First-principles data

Within DFT-PBE, BePtO$_{3}$ (space group #63) (at 4 GPa) is found to have a density ρ of 7.143 g/cc, a mean nearest-neighbor separation of 1.742 Å and an average nearest-neighbor distance at the 2-coordinate Be site of 1.666 Å.

Within DFT-PBEsol, Zr$_{3}$Co$_{3}$Ge$_{2}$Si (space group #174) is found to have a mean density of states in a window of roughly ±0.2 eV centred on E$_{F}$ of 0.717 states/eV per atom, a spin polarisation of the electronic states near the Fermi level of 5.16 % and a maximum atom-resolved spin moment of 0.200 Bohr magnetons.

antifluorite Mg$_{2}$Sn (at 6 GPa) was studied in DFT-r2SCAN, where its theoretical minimum direct band gap equals 2.517 eV. In the lab, Mg2Sn (Fm-3m) at ambient pressure shows a smallest direct gap of 1.2 eV.

C15 CaAl$_{2}$ (+1% biaxial strain in the (001) plane) was studied in PET-OMAD-S (machine-learned potential), where its strain energy equals 1.488 meV/atom and its average in-plane stress (tensile positive) equals 1.120 GPa.